compound; space group; theory; result
PdAg6Au5; Immm; DFT (r2SCAN); "C_abs/V of a small sphere in water (400–700 nm) 32 μm²/μm³; C_abs/V of a small sphere in water (700–1350 nm) 1.8 μm²/μm³"
ordered SrIn₀.₂Ga₀.₈; P4/mmm, No. 123; DFT (r2SCAN); density of states at the Fermi level 0.22 per eV per atom
InScZn₂; Ama2, No. 40; DFT (r2SCAN); ΔHf -0.30 eV per atom
HP-potassium triborate; -; DFT (r2SCAN); "electron effective mass along an axis tilted 6 degrees from [101] 0.55 m₀; me* along b 0.69 m₀; electron effective mass along an axis tilted 2 degrees from [10−1] 0.77 m₀"
Ba₁₂P₂Sb₅; C2/m, No. 12; r2SCAN+rVV10; "5d-projected local density of states at the Fermi level per eV per barium atom 0.18; 5s-projected local density of states at the Fermi level per eV per antimony atom 0.011; 5p-projected local density of states at the Fermi level per eV per antimony atom 0.054; 3p-projected local density of states at the Fermi level per eV per phosphorus atom 0.026"
NiO₆TaTi; P4₂nm, No. 102; r2SCAN+U; "average volume of nickel atoms by Bader partitioning 7.5 Å^3; average volume of titanium atoms by Bader partitioning 6.8 Å^3; average volume of tantalum atoms by Bader partitioning 9.0 Å^3; average volume of oxygen atoms by Bader partitioning 12.0 Å^3"
C₁₃H₁₃Cl₂CuN₃OS; P-1, No. 2; r2SCAN+rVV10; "carbon 2p occupation number per atom 2.7; occupied C 2p band center relative to the valence band maximum -5.35 eV; oxygen 2p occupation number per atom 4.7; occupied O 2p band center relative to the valence band maximum -4.92 eV; sulfur 3p occupation number per atom 4.0; occupied S 3p band center relative to the valence band maximum -2.57 eV"
CS₁₄; R-3m, No. 166; r2SCAN+rVV10 shifted to the HSE06 gap; "no(589 nm) 2.32; refractive index n in the crystallographic c direction at λ = 589 nm 2.45"